Task: estimate the DFT (PBEsol) result for Cs3NbO4 (I-42m, No. 121) (at the lattice parameters of Rb3NbO4).
Answer: reciprocal of the direction-averaged inverse hole effective mass 1.804 m_e

Q: What does r2SCAN meta-GGA give for La2Bi4O8BrCl (I4/mmm, No. 139)?
A: The reciprocal of the direction-averaged inverse hole effective mass is 0.953 m_e.

Task: estimate the TASK result for CaPb2Te3 (Immm, No. 71) (+1% strain along [010], no Poisson relaxation).
Answer: reciprocal of the direction-averaged inverse hole effective mass 0.209 m_e

Q: What does DFT-LDA give for BTe (Fmm2, No. 42) ([010], [100] shear strain component = +1.12%) (remark: doubtful)?
A: The reciprocal of the direction-averaged inverse hole effective mass is 0.286 m_e.

Q: What does DFT (PBEsol) give for Cu2ZnGeS4 (Aem2, No. 39) (remark: doubtful)?
A: The reciprocal of the direction-averaged inverse hole effective mass is 0.633 m_e.

Q: What does rVV10 give for C10H6S2 (P-1) (at 1 GPa) (remark: doubtful)?
A: The reciprocal of the direction-averaged inverse hole effective mass is 2.703 m_e.

Q: What does DFT (PBEsol) give for Al6AsP5 (Cm, No. 8)?
A: The reciprocal of the direction-averaged inverse hole effective mass is 0.325 m_e.

Q: What does vdW-DF2 give for C2H3P (Cmc21) (on the lattice of C2H3As) (remark: doubtful)?
A: The reciprocal of the direction-averaged inverse hole effective mass is 2.764 m_e.